| crystal | space group | case | theory | remark | formation energy [eV per atom] | measured |
|---|---|---|---|---|---|---|
| Ga4PAsBiSb | Cm, #8 | 2:2 superlattice | PET-OMat-S (machine-learned potential) | - | -0.14 | - |
| Zr2CN | P4/nmm, #129 | - | LDA | doubtful: it includes the strain energy of another functional's geometry | -1.60 | - |
| Co3Ni | Imm2 | - | SevenNet-l3i5 (machine-learned potential) | - | -0.03 | - |
| AlBN2 | P3m1 | - | MACE-MPA-0 (machine-learned potential) | - | -0.97 | - |
| In2MgZnSi2N6 | P1, #1 | 2:2 superlattice | PET-OMat-S+D3(BJ) (machine-learned potential) | - | -0.75 | - |
| Cd2BiCl | P-6m2 | - | PBE | - | -0.31 | - |
| NiAs-type NiBi | P63/mmc, #194 | - | r²SCAN | - | 0.03 | formation enthalpy -7.8 kJ/mol |
| CrMoN2 | P3m1 | 2 + 2 superlattice | PBE | doubtful: it includes the strain energy of another functional's geometry | -0.40 | - |
| Ta4MoWCo2 | P4/mmm, #123 | 1:1 superlattice | PBE | - | -0.11 | - |
| MnAs | P63/mmc, #194 | - | PBEsol | - | -0.24 | formation enthalpy -14 kcal/mol, or -0.304 eV/atom (298 K) |
| Cd2ZnSe3 | P3m1, #156 | - | PET-OMAD-S (machine-learned potential) | - | -0.58 | - |
| Ba2TaSnO6 | Fm-3m, #225 | 1:1 superlattice | MACE-MPA-0 (machine-learned potential) | - | -2.69 | - |
| Zr3Nb3Hg2 | R-3 | 2 + 2 superlattice | PBEsol | - | -0.10 | - |
| AlBNP | P3m1, #156 | - | PBEsol | - | -0.82 | - |
| NaLaTi2O6 | P4/mmm, #123 | - | PBEsol | - | -3.17 | - |
| Ta2NbVC2 | P3m1, #156 | 1:1 superlattice | SevenNet-0 (machine-learned potential) | - | -0.54 | - |
| TiWV2O8 | P2, #3 | 2:2 superlattice | r²SCAN | - | -2.74 | - |
| C15 HfNi2 | Fd-3m | - | PBEsol | doubtful: it includes the strain energy of another functional's geometry | -0.49 | - |
| InBN2 | P3m1 | - | PW91 | - | -0.01 | - |
| ZrTi2VGe4 | Pmmm, #47 | - | RPBE | - | -0.35 | - |
| wolframite-type ScNbO4 | - | - | PBE | doubtful: it includes the strain energy of another functional's geometry | -3.04 | - |
| GaAlSbAs | Pc, #7 | 2:2 superlattice | PBE | - | -0.27 | - |
| ordered K0.5Na0.5Au | P4/mmm, #123 | - | MACE-MPA-0 (machine-learned potential) | - | -0.28 | - |
| MnFeS2O8 | Amm2 | 2 + 2 superlattice | PBE | - | -1.32 | - |
| ZrNbCN | P4mm | 4 + 4 superlattice | PBE | doubtful: it includes the strain energy of another functional's geometry | -1.11 | - |
| Pb2FeSe2Te | P3m1, #156 | - | WC | doubtful: it includes the strain energy of another functional's geometry | -0.20 | - |
| Nb6InPt | P-4m2, #115 | 2:2 superlattice | PBEsol | - | -0.23 | - |
| NbMoSSeTe2 | P3m1 | 2 + 2 superlattice | rev-vdW-DF2 | - | -0.61 | - |
| FeSeS | Pmn21, #31 | - | MACE-MPA-0 (machine-learned potential) | - | -0.40 | - |
| ordered Hf0.5Zr0.5V2 | Pmma, #51 | 2:2 superlattice | PBEsol | doubtful: it relaxed to a cell whose proportions differ from the given one's by over 8% | 0.03 | - |
| CdMg3Se2S2 | Pm | 2 + 2 superlattice | r²SCAN | - | -1.36 | - |
| Al2Ga2SbAs3 | P3m1, #156 | 4:4 superlattice | MS2 | doubtful: it includes the strain energy of another functional's geometry | -0.36 | - |